First-principles data

[PBEsol] half-Heusler LuPtSb (F-43m), As substituting for Sb, 1 in 8: energy of substitution = 0.4 eV
[MACE-MPA-0 (machine-learned potential)] B20 CoSi (P213), Sb substituting for Co, 1 in 16: energy of substitution = 5.8 eV
[r2SCAN] Be₂Se₃Zn (No. 9), S dopant on a Se site (site 1 of 3), 1-in-18 replacement: energy of substitution = -0.4 eV
[PET-OMat-S+D3(BJ) (machine-learned potential)] Ca₂MgSe₃ (No. 71), S dopant on a Se site (site 2 of 2), 1-in-15 replacement: energy of substitution = -0.4 eV